Computed values

formula; space group; functional; unscreened Drude ħω_p [eV]; minimum Drude plasma frequency over polarization directions [eV]; energy of the lowest-lying plasmon [eV]; −ε′/ε″ (633 nm); solar absorptance α_s (opaque) [%]; VLT (10 nm film) [%]
In4PtPdBa2; Amm2; r2SCAN meta-GGA; 3.74; 3.54; 10.67; 0.21; 42; 32